Task: estimate the r2SCANh result for MnMoS4Cl (P4/nmm).
Answer: max. atomic spin moment m_s 3.885 Bohr magnetons

Q: What does DFT-HSE06 give for Al2Ir2Fe2TiZr (P-4m2) (remark: doubtful: it includes the strain energy of another functional's geometry)?
A: The E_form is -0.7 eV per atom.

Task: estimate the DFT-PBEsol result for Na2LiF6 (P321).
Answer: cell volume per atom 11 A^3/atom

Q: What does vdW-DF2 give for SmSeF (P4/nmm)?
A: The density of states within about 0.2 eV of the Fermi energy is 1.975 states/eV per atom, the spin polarization ratio near the Fermi energy is 90.46 % and the max. atomic spin moment m_s is 5.152 Bohr magnetons.